Simulation summary

| Crystal | Symmetry | Functional | Dielectric factor 1/ε∞ − 1/ε_0 in the Fröhlich cooling rate |
|---|---|---|---|
| GaZn2SbSe2 | P3m1 | r2SCAN+rVV10 | 0.0291 |
| Ba4N2HI | R-3m | r2SCAN+rVV10 | 0.1480 |
| KGeAs | R3m | r2SCAN | 0.0228 |